formula	space group	system	functional	remark	result
(10-10) slab in vacuum with 6 cation layers cleaved from bulk wurtzite ZnO (space group P6_3mc)	-	2×1 supercell, 5 H2O adsorbed on each surface per 34 Å² cell	r2SCAN+rVV10	not checked against measurements	total energy referenced to the bulk P63mc wurtzite crystal and isolated H2O molecules (T = 0 K) -206.1 meV per cation
wurtzite GaN co-doped with Ca (25% of cation sites) and Hf (25% of cation sites)	-	fully relaxed, one Ga24Ca12Hf12N48 SQS, uniform switching through the layered hexagonal (P6_3/mmc) structure	DFT (PBEsol)	the same calculation in r2SCAN+rVV10 missed its lab check; real films switch at far lower fields	intrinsic coercive field from the maximum slope of the switching path, forward 10.9 MV/cm; backward-switching intrinsic Ec, from the steepest gradient of the energy–polarization path 11.3 MV/cm
gas-phase dissociation TeCl(NHMe) → Te(NHMe) + Cl	-	-	PBE0-D3(BJ)//ωB97X-D3(BJ)	not checked against measurements	BDE at 0 K 2.78 eV
Heusler Rh2CuSn	Fm-3m	geometry optimized at the r²SCAN level	r2SCAN+SOC + Boltzmann transport with a constant mean free path	not checked against measurements	relative resistivity change in a transverse magnetic field (orbital effect, averaged over three axes, B times mean free path of 100 T nm) 0.40 %; relative resistivity change in a transverse magnetic field (orbital effect, averaged over three axes, B times mean free path of 1000 T nm) 15 %; orbital magnetoresistance with field parallel to current (average of three axes, B times mean free path = 100 T nm) 0.069 %; orbital magnetoresistance with field parallel to current (average of three axes, B times mean free path = 1000 T nm) 1.7 %